DFT results

ordered Mg₇Ga₀.₅Al₀.₅ (No. 187) was studied in r2SCAN meta-GGA, where its shear modulus G equals 21.6 GPa, its Young's modulus equals 55.6 GPa, its Poisson's coefficient ν equals 0.28, its ρ equals 2.11 g cm⁻³, its bulk modulus of elasticity equals 42.9 GPa and its universal elastic anisotropy (A_U) equals 0.14. Ca1 Co1 Ge3 (No. 107) was studied in r2SCAN meta-GGA, where its bulk modulus K equals 92 GPa.